Calculated properties

When an iridium dopant on an indium site (Ir_In) in ZB indium monophosphide (M_tot = 1 μ_B at q = +1, M_tot = 2 μ_B at q = 0) is calculated with DD-r2SCAN (remark: the spin is unsure), the mass-weighted displacement ΔQ between the charge states (+1/0) is 2.44 amu^½ Å and the largest displacement of an atom between the charge states (+1/0) is 0.11 Å.

When the reaction O-H* + WF6 → O-WF5* + HF on Cu2O(100) surface bearing 5.6 bridging OH groups per nm², representing the native oxide of copper (at a gas pressure of 10 Pa, in a 1.43 nm² simulation cell) is calculated with transition-state theory on rev-vdW-DF2//r2SCAN+rVV10 (remark: this method missed its lab check on sticking probabilities), the Arrhenius activation energy of the reaction from the adsorbed state (250 °C) is 0.48 eV, the log10 of the rate constant of the reaction from the adsorbed state in s⁻¹ (250 °C) is 8.3, the log10 of the reverse rate constant in s⁻¹ (250 °C) is -0.6 and the log10 of the reaction probability per collision (250 °C) is -5.4.

When the reaction MoOCl4 → MoOCl3* + Cl* at a full inhibitor layer of ethanol (bound by EtOH → C2H5O* + ½ H2; 6.7 per nm²) on bare TiN(100) (1.78 nm² cell) is calculated with rev-vdW-DF2//r2SCAN+rVV10 (remark: not checked against measurements; the adsorbed precursor is ionized, so this holds only at about one per cell), the activation barrier (from the adsorbed state) is 0.91 eV.

When GaAs:Be (F-43m, N_Be = 8.1×10²⁰ cm⁻³, 3.7% of Ga sites) (periodic charge-neutral doping, pristine r2SCAN lattice constants, SOC not included) is calculated with HSE06 on r2SCAN geometries (remark: this method missed its lab check), the theoretical change in the band gap on doping (between the host-like band edges) is -0.009 eV.

We ran ωB97M-V/SMD//B3LYP-D4 on the aqueous cleavage of the Ge-Ge bond of Ge(GeH3)2(OH)-GeH3 (a cluster model of germanium) by OH⁻ (3 further explicit waters, etchant at 1 mol/L, associative path) (remark: this method missed its lab check) and found that its electronic energy of the reactant complex relative to the separated reactants is -55.2 kJ/mol, its electronic energy of the first transition state relative to the separated reactants (Ge-O forms and H transfer) is -24.2 kJ/mol, its electronic energy of the first intermediate relative to the separated reactants (adduct) is -36.1 kJ/mol, its electronic energy of the second transition state relative to the separated reactants (Ge-Ge breaks) is -7.9 kJ/mol, its electronic energy of the second intermediate relative to the separated reactants (with the bond broken and a new group on the center) is -13.1 kJ/mol and its electronic energy of the third transition state relative to the separated reactants (H transfer) is 30.2 kJ/mol.

We ran CCSD(T)//PBE0-D3(BJ) on the gas-phase reaction SnCl3(OtBu) → SnCl3(OH) + Me2C=CH2 (remark: not checked against measurements) and found that its reaction enthalpy at 298 K is 68.3 kJ/mol.

When SiGe (F-43m) with Sb on 1.56% of the Si sites (3.7×10²⁰ cm⁻³) (ordered alloy, periodic array of neutral dopants, at the undoped r2SCAN lattice, no spin-orbit coupling) is calculated with r²SCAN (remark: not checked against measurements), the dopant scattering potential for electrons (rms matrix element times cell volume, between states 0.57 Å⁻¹ apart and 0.04 eV from the band edge) is 4 eV Å³.

We ran transition-state theory on rev-vdW-DF2//r2SCAN+rVV10 on (cyclopentadienyl)tris(dimethylamido)hafnium adsorbed on a full inhibitor layer of (dimethylamino)trimethylsilane (bound by SiMe3(NMe2) + H* → SiC3H9* + C2H7N; 2.5 per nm²) on a-HfO2 slab with 6.7 surface OH per nm² (at a gas pressure of 10 Pa, in a 1.19 nm² simulation cell) (remark: not checked against measurements; one patch of a glass that a learned potential made; with estimated vibrations) and found that its log10 of the equilibrium fractional coverage by the intact molecule, ignoring reactions (250 °C) is -9.2.

When the reaction CH3SO3* → CH3* + SO2* + O* at a full inhibitor layer of methanesulfonic acid (bound by MeSO3H → CH3SO3* + ½ H2; 6.1 per nm²) on pristine W(110) (slab cell with a surface area of 1.48 nm²) is calculated with transition-state theory on r2SCAN+rVV10 (remark: this method missed its lab check on layers' densities and losses; faster ways of decomposing weren't searched; other bonds change too; the product can fall back, so it assumes a further step that takes 1 s; the products may lie far above their lowest places; with estimated vibrations), the log10 of the net rate per site in s⁻¹, ignoring competing reactions (150 °C) is -12.5, the log10 of the net rate per site in s⁻¹, ignoring competing reactions (250 °C) is -10.1, the log10 of the net rate per site in s⁻¹, ignoring competing reactions (350 °C) is -8.5 and the log10 of the net rate per site in s⁻¹, ignoring competing reactions (450 °C) is -7.3.

When an O atom (neighbours Zn at 1.91 Å (which has 4 O), Zn at 2.00 Å (4 O), Zn at 2.03 Å (5 O), In at 2.12 Å (5 O)) in amorphous indium gallium zinc oxide with an atomic ratio of In:Ga:Zn = 5:1:3 (sample 1, generated by quenching, no defect introduced) is calculated with HSE06 ΔSCF on r2SCAN geometries (remark: not checked against measurements; a learned potential made the glass), the core-level O 1s binding-energy shift (relative to its element's mean in the defect-free film) is 0.12 eV.

We ran ωB97X-D3(BJ) on the gas-phase abstraction MoF6 + SiCl3 → MoF5 + SiCl3F and found that its Mo-F distance (reacting bond in the first reactant) is 1.82 Å, its Mo-F Mayer bond order (reacting bond in the first reactant) is 0.97 and its Hirshfeld charge on the Mo in the first reactant is 1.15 e.

When an O atom (neighbours Ga at 1.80 Å (which has 4 O), In at 2.05 Å (5 O), In at 2.21 Å (5 O); 3.08 Å from the defect) at interstitial H (charge -1; as H on metal; nearest metals In at 1.8 Å, In at 2.8 Å, Zn at 3.1 Å, Ga at 3.1 Å and Zn at 3.3 Å) in amorphous InGaZnO4 (cooled at 270 K/ps) is calculated with HSE06 ΔSCF on r2SCAN geometries (remark: not checked against measurements; a learned potential made the glass; usually not the lowest form at this charge; without the cell's charged background, about 0.2 eV higher per unit of positive charge), the core-level O 1s binding-energy shift (relative to its element's mean in the defect-free film) is -0.30 eV.

We ran harmonic transition-state theory on rev-vdW-DF2 on the reaction Al(CH3)Cl* → Al(CH3)* + Cl* on Al/Rh-terminated RhAl(110) (remark: this method missed its lab check on barriers) and found that its log10 of the forward rate constant in s⁻¹ (200 °C) is 11.8, its log10 of the forward rate constant in s⁻¹ (300 °C) is 11.9, its log10 of the forward rate constant in s⁻¹ (400 °C) is 12.0 and its log10 of the backward rate constant in s⁻¹ (300 °C, per site at unit coverages) is 11.2.

When an O atom (bonded to 3 In at 2.09 to 2.10 Å) in amorphous indium gallium zinc oxide with an atomic ratio of In:Ga:Zn = 3:1:1 (sample 3, generated by quenching, no defect introduced) is calculated with HSE06 on r2SCAN geometries (remark: such values missed their lab check; a learned potential made the glass), the quadrupole coupling C_Q of ¹⁷O is 5.64 MHz.

We ran rev-vdW-DF2 on atomic Ni adsorbed on Ni(111) and found that its shortest bond from adsorbate Ni to surface Ni is 2.29 Å.

We ran rev-vdW-DF2 on CH3CHC(O)CCHC(a) → CH2CHC(O)CCHC(a) + H(a) on the Mo(110) facet and found that its C-H distance in the transition state (breaking bond) is 1.52 Å, its magnitude of the transition state's imaginary frequency (rigid slab) is 981 cm-1, its net Bader charge on the adsorbate in the transition state is -2.42 e and its zero-point correction to the forward barrier is -0.18 eV.

We ran PBE0-D3(BJ)//ωB97X-D3(BJ) on e + TiClBr2 → Br + TiClBr+ + 2e (dissociative ionization, gas phase) (remark: not checked against measurements) and found that its thermochemical threshold energy at 0 K is 11.80 eV.

When one Ar atom in amorphous AlN (at one cell's lowest site, centred 1.99 Å from the nearest atom of the undisturbed glass, closest contact Ar to N 2.60 Å) is calculated with r2SCAN+rVV10 (remark: not checked against measurements; a learned potential made the glass; bonds of the glass change), the solution energy (from the free gas, negative if bound) is 2.20 eV and the zero-point correction to the solution energy is 0.04 eV.

When V_O with 2 added H near the a-HfO2/a-In3GaZn2O8 interface (2.9 Å into the a-In3GaZn2O8 from interface 1) is calculated with HSE06 (remark: one site in one model; includes a wider rearrangement of the stack; a lower structure may be missing; the passivant doesn't stay bonded at the defect; not checked against measurements), the binding energy (positive if bound) relative to 2 free H atoms (Fermi level at the VBM of amorphous In3GaZn2O8) is 9.11 eV and the binding energy (positive if bound) relative to 2 free H atoms (Fermi level at mid-gap of amorphous In3GaZn2O8) is 6.85 eV.

When gaseous GeF3(OH)⁺ (doublet, cation of: trifluoro(hydroxy)germane) is calculated with ωB97X-D3(BJ), the Hirshfeld charge on the Ge atom is 0.92 e, the Hirshfeld charge on each F atom is -0.11 e, the Hirshfeld charge on the hydroxo ligand is 0.43 e, the Hirshfeld spin population on the Ge atom is 0.02, the Hirshfeld spin population on each F atom is 0.00 and the Hirshfeld spin population on the hydroxo ligand is 0.96.

When the splitting of SiH3SiH* into SiH3* and SiH* on the TaSi2(10-12) surface with silicon as the outermost layer is calculated with r2SCAN+rVV10//rev-vdW-DF2 (remark: not checked against measurements), the reaction energy (each species adsorbed separately) is -0.24 eV.

When Pd5B2 in C2/c is calculated with r2SCAN+rVV10//rev-vdW-DF2 (remark: not checked against measurements; counts from a falsely ferromagnetic state of an element), the harmonic enthalpy of formation at 298 K is -0.279 eV/atom.

We ran HSE06 on r2SCAN+rVV10 geometries on a free-standing (001) film of 3 cation layers cut from tetragonal (P42/nmc) ZrO2 (indexed on a 3.6 × 3.6 × 5.2 Å cell, bare) (remark: not checked against measurements; the k-mesh can miss a band edge) and found that its ionisation energy (mean of both faces) is 8.33 eV, its electron affinity (mean of both faces) is 3.25 eV and its theoretical band gap (counting any surface states) is 5.08 eV.

We ran r2SCAN+rVV10 on monoclinic P21/c ZrO2 co-doped with La (12.5%) and Nb (12.5%) on the cation sublattice (unstressed, disorder represented by a single Zr24La4Nb4O64 quasirandom cell) (remark: not checked against measurements) and found that its mean optical permittivity is 5.09.